When TlAsP2S6 in No. 4 is calculated with PBEsol, the directionally averaged hole effective mass (harmonic mean) is 1.552 m_0.
We ran r2SCAN on Zn2HgSSe2 in No. 36 and found that its volume is 23.7 A^3/atom.
We ran LDA on CaScCu2Ge2 in P-3m1 and found that its computed electronic band gap is 0.00 eV.
We ran vdW-DF-C09 on Mn5In in No. 65 and found that its density of states within about 0.2 eV of the Fermi energy is 1.010 states/eV per atom, its spin polarization near the Fermi level is 3.31 % and its largest atomic spin magnetic moment is 2.905 Bohr magnetons.
We ran TASK on Al2SeSCl2 in Pm (+1.2% uniaxial strain along [010]) (remark: doubtful) and found that its directionally averaged hole effective mass (harmonic mean) is 2.113 m_0.
When Ti4O5 in No. 87 ((100)-plane biaxial strain: +2%) is calculated with MS-B86bl, the volume is 10.5 A^3/atom.
When Hf2MnOs3 in No. 166 is calculated with PET-OMat-S (machine-learned potential), the incompressibility is 222 GPa.
When Sr2Au2InGa5 in C2 (on the lattice of Sr2Zn2InGa5) is calculated with LDA, the density of states within about 0.2 eV of the Fermi energy is 0.379 states/eV per atom.